Calculated properties

Hf2NbO6 in P-3m1, under uniaxial strain of -3.6% in the [0001] direction, other dimensions fixed by PBE -> uniaxial stress (tension positive) -12.86 GPa
ordered Cd0.5Zn0.5WO4 in P2, under uniaxial strain of +2.4% in the [100] direction, other dimensions fixed by PBEsol -> uniaxial stress (tension positive) 4.620 GPa
tetragonal CrB in I41/amd, -1% [100] uniaxial strain by PBEsol (remark: doubtful) -> uniaxial stress (tension positive) -5.294 GPa
PdPtSn8 in C222, +3% [100] uniaxial strain by LAK -> uniaxial stress (tension positive) 2.652 GPa
Nb6CoCu in Pm-3, +1.6% uniaxial strain along [001] by LDA (remark: doubtful) -> uniaxial stress (tension positive) 5.469 GPa
ordered CuScS1.5Se0.5 in C2, -2% [100] uniaxial strain by PBEsol (remark: doubtful) -> uniaxial stress (tension positive) -0.575 GPa
TiCoNiSi6 in I4mm, +3% [100] uniaxial strain by PBE -> uniaxial stress (tension positive) 4.419 GPa
ScCu3In2O6 in C2/m, -2.25% uniaxial strain along [100], other dimensions held by PBE -> uniaxial stress (tension positive) -7.178 GPa